Task: estimate the transition-state theory on optB88-vdW//r2SCAN+rVV10 result for the reaction C3H8ClSi* + H2O → SiMe3Cl + OH* at a full inhibitor layer of chlorotrimethylsilane (bound by SiMe3Cl → SiC3H8Cl* + ½ H2; 2.5 per nm²) on bare Ru(0001) (1.57 nm² cell, gas at 10 Pa) (remark: r2SCAN+rVV10 missed its lab check on layers' densities and losses; a barrierless path may exist; a higher saddle may lie on the way; includes a rearrangement of the surface; other bonds change too; some of the layer's molecules broke further as it was packed).
Answer: Arrhenius Ea of the reaction from the adsorbed state at 250 °C 0.39 eV and log10 of the rate constant from the adsorbed state in s⁻¹ at 250 °C 8.8

Task: estimate the transition-state theory on rev-vdW-DF2//r2SCAN+rVV10 result for the reaction O-H* + HfCp(NMe2)3 → O-Hf(C5H5)(NMe2)2* + HNMe2 (HfCp(NMe2)3 = (cyclopentadienyl)tris(dimethylamido)hafnium) at a full inhibitor layer of octylphosphonic acid (bound by OctPO3H2 + OH* → PC8H17O3* + H* + H2O; 5.0 per nm²), less one molecule per cell, on amorphous HfO2 with 6.7 OH per nm² (1.19 nm² cell, gas at 10 Pa) (remark: not checked against measurements; from a constrained structure, not a true saddle; one patch of a glass that a learned potential made; the final products' energy is unknown; the reference layer relaxed to a lower form; with estimated vibrations).
Answer: log10 of the site-normalized net reaction rate in s⁻¹ at 150 °C, with competing channels neglected -93.9, log10 of the site-normalized net reaction rate in s⁻¹ at 250 °C, with competing channels neglected -77.3 and log10 of the site-normalized net reaction rate in s⁻¹ at 350 °C, with competing channels neglected -66.0

Q: What does transition-state theory on optB88-vdW//r2SCAN+rVV10 give for the reaction Si-H* + MoOCl4 → Si-MoOCl3* + HCl on Si(110) covered by a monolayer of hydrogen (one atom bound to each uppermost Si) (1.25 nm² cell, gas at 10 Pa) (remark: r2SCAN+rVV10 missed its lab check on sticking probabilities; a lower path may exist; a spin crossing wasn't calculated; an electron probably moves on adsorption; its electronic state is in doubt)?
A: The Arrhenius Ea of the reaction from the adsorbed state at 250 °C is 1.52 eV and the log10 of the rate constant from the adsorbed state in s⁻¹ at 250 °C is 0.2.

Q: What does transition-state theory on optB88-vdW//r2SCAN+rVV10 give for the reaction Mo(cht)(CO)3 → Mo(cht)(CO)2* + CO* (Mo(cht)(CO)3 = tricarbonyl(cycloheptatriene)molybdenum) at a full inhibitor layer of 3-hexyne (bound by hexyne → C6H9* + ½ H2; 2.8 per nm²) on clean TiN(100) surface (1.78 nm² cell, gas at 10 Pa) (remark: not checked against measurements; from a constrained structure, not a true saddle; the product can fall back, so it assumes a further step that takes 1 s; with estimated vibrations)?
A: The log10 of the site-normalized net reaction rate in s⁻¹ at 150 °C, with competing channels neglected is -25.8, the log10 of the site-normalized net reaction rate in s⁻¹ at 250 °C, with competing channels neglected is -23.8 and the log10 of the site-normalized net reaction rate in s⁻¹ at 350 °C, with competing channels neglected is -22.4.